DFT results

magnesium carbide (Mg2C3) (space group No. 58), ε_biax = -3.6% in the (001) plane
functional: r2SCAN+rVV10
E_strain: 20.86 meV/atom
mean in-plane normal stress in the tension-positive convention: -7.191 GPa

ordered Al1.5Ga0.5SbBi (space group No. 42), uniaxially strained by -2% along [010]
functional: DFT-r2SCAN
E_strain: 3.084 meV/atom
axial stress under uniaxial loading (tensile positive): -1.627 GPa

mercury thallium lead bromide (HgTl2PbBr4) (space group No. 12), ε_biax = -0.75% in the (010) plane
functional: PET-OMat-S (machine-learned potential)
E_strain: 0.243 meV/atom
mean in-plane normal stress in the tension-positive convention: -0.146 GPa

ordered Mg0.25Zn0.75O (space group No. 156), uniaxially strained by +1.5% along [0001]
functional: DFT-r2SCAN
E_strain: 1.106 meV/atom
axial stress under uniaxial loading (tensile positive): 2.121 GPa

Cs3RbTe2 (space group P-4m2), +1.5% biaxial strain in the (001) plane, other dimensions held
functional: vdW-DF3-opt1
E_strain: 2.081 meV/atom
mean in-plane normal stress in the tension-positive convention: 0.398 GPa

magnesium zinc oxide (Mg5ZnO6) (space group No. 155), (0001)-plane biaxial strain: +1%, cell clamped out of plane
functional: DFT-PBEsol
E_strain: 1.898 meV/atom
mean in-plane normal stress in the tension-positive convention: 2.987 GPa

ordered PbGe0.5Sn0.5 (space group No. 156), ε_biax = -2.4% in the (0001) plane
functional: PET-OMat-S (machine-learned potential)
E_strain: 8.595 meV/atom
mean in-plane normal stress in the tension-positive convention: -1.583 GPa

LiO (space group C2/m), -2.4% uniaxial strain along [010]
functional: GAM
E_strain: 1.900 meV/atom
axial stress under uniaxial loading (tensile positive): -2.179 GPa

yttrium scandium indium nitride (Y3Sc2InN6) (space group No. 12), uniaxially strained by +3.6% along [010]
functional: DFT-PBEsol
E_strain: 13.27 meV/atom
axial stress under uniaxial loading (tensile positive): 8.534 GPa

tin platinum selenide (Sn2PtSe6) (space group No. 162), ε_biax = -0.75% in the (0001) plane
functional: r2SCAN+rVV10
E_strain: 1.266 meV/atom
mean in-plane normal stress in the tension-positive convention: -1.080 GPa

Pb3SeTe2 (space group No. 71), ε_biax = +1% in the (001) plane
functional: BEEF-vdW
E_strain: 1.555 meV/atom
mean in-plane normal stress in the tension-positive convention: 0.718 GPa

SrSi2-type BaSi2, uniaxially strained by +1.5% along [001]
functional: DFT-PBEsol
E_strain: 1.065 meV/atom
axial stress under uniaxial loading (tensile positive): 0.909 GPa